First-principles data

Compound; Functional; Remark; Result
crystalline Hf3Pd on amorphous Al2O3; r2SCAN with HSE06 band edges; "a learned potential made the glass; doubtful"; p-type Schottky barrier 4.783 eV
largely disordered CuTi gate electrode on a-ZrO2, interfacial oxygen 4.5 nm⁻²; r2SCAN with HSE06 band edges; "a learned potential made the glass; doubtful"; p-type Schottky barrier 4.102 eV
crystalline HfZrN2 gate electrode on a-HfO2, interfacial oxygen 7 nm⁻²; r2SCAN with HSE06 band edges; "a learned potential made the glass; doubtful"; p-type Schottky barrier 3.621 eV
crystalline Nb3ZrC4 on amorphous ZrO2 with 4.5 O/nm² between them; r2SCAN with HSE06 band edges; "a learned potential made the glass; doubtful"; p-type Schottky barrier 4.132 eV
amorphous Si0.5Sr0.5O1.09N0.27 on GaN; r2SCAN with hybrid band edges; a learned potential made the glass; valence band offset (barrier for holes) 0.382 eV
amorphous Ti1O1.22N0.52 on GaN; r2SCAN with hybrid band edges; a learned potential made the glass; valence band offset (barrier for holes) -0.108 eV
a-Hf2Sc2O7 gate dielectric on 4H-SiC; r2SCAN with hybrid band edges; a learned potential made the glass; valence band offset (barrier for holes) 2.083 eV
largely disordered Mo3Y gate electrode on a-Al2O3, interfacial oxygen 4.5 nm⁻²; r2SCAN with HSE06 band edges; "a learned potential made the glass; doubtful"; p-type Schottky barrier 4.742 eV
BaSi3 gate electrode on a-ZrO2; r2SCAN with HSE06 band edges; "a learned potential made the glass; doubtful"; p-type Schottky barrier 4.341 eV
1T-TaSe2 contact to 1L-PbI2; r2SCAN+rVV10 with HSE06 band edges; this method failed a lab check: a barrier's change between two contacts, against spectra; p-type Schottky barrier 1.822 eV
Mo3Al gate electrode on a-Al2O3; r2SCAN with HSE06 band edges; "a learned potential made the glass; doubtful"; p-type Schottky barrier 4.514 eV
crystalline WAlN2 on amorphous ZrO2 with 4.5 O/nm² between them; r2SCAN with HSE06 band edges; "a learned potential made the glass; doubtful"; p-type Schottky barrier 3.881 eV